Formula & Space group & System & Method & Result \\
\hline
Mg4ZnTe5 & I-4m2 & - & DFT-PBEsol & bulk modulus 39 GPa \\
rhombohedral Sc2CS & R3m & +2% biaxial strain in (0001), no Poisson relaxation & SevenNet-0 (machine-learned potential) & lowest optical phonon at the zone centre (negative if imaginary) 165.7 cm⁻¹ \\
tetragonal SnAgMg6 & P4/mmm & - & SevenNet-l3i5 (machine-learned potential) & shear modulus (Hill average) 10.50 GPa; Young's modulus (Hill average) 29.18 GPa; elastic constant C11 58.14 GPa; elastic constant C12 38.28 GPa; elastic constant C13 37.45 GPa; elastic constant C33 55.23 GPa \\
Y2CoZnC & P4/mmm & - & SCAN+rVV10 & energy of formation -0.42 eV per atom \\